Computed values

ordered Hg0.25Zn0.75S in P-43m, at T = 300 K by r2SCAN meta-GGA -> ω at 50% κ_ph accumulation (100 nm grains) 77 cm⁻¹, ω at 90% κ_ph accumulation (100 nm grains) 142 cm⁻¹